Within TASK, H_i at the Si3N4/Al0.25Ga0.75N interface for both polarities of Al0.25Ga0.75N (5.8 Å inside Al0.25Ga0.75N from interface 2, where its N face (000-1) meets Si3N4, charge +1 geometry bonded to 1 N, charge -1 geometry bonded to 3 Al) (remark: one site in one model; a metastable level in HSE06; the H stays a proton, with its electrons on the stack's own atoms; its depth differs with its charge; the same calculation in HSE06 missed its lab check) is found to have a transition level above valence band of Al0.25Ga0.75N (0/-1) of 1.19 eV.
Within TASK, missing O atom near the interface of an Al2O3 film on Al0.25Ga0.75N(0001) (1.7 Å into amorphous Al2O3 from interface 2 (N face, (000-1), of Al0.25Ga0.75N), site bonded to 3 Al) (remark: one site in one model; a metastable level in HSE06; a lower structure may be missing; the same calculation in HSE06 missed its lab check) is found to have a transition level above valence band of Al0.25Ga0.75N (+2/+1) of 2.90 eV.
Within DFT-HSE06, an N DB with three Ga back bonds near the SiO2/Al0.25Ga0.75N interfaces on the polar faces (d = 1.1 Å into Al0.25Ga0.75N, interface 2: N-polar Al0.25Ga0.75N(000-1)/SiO2) (remark: one site in one model; the defect moves or rebonds away from this site; this method failed its lab check on Si and SiC) is found to have a transition level above valence band of Al0.25Ga0.75N (+1/0) of 1.69 eV.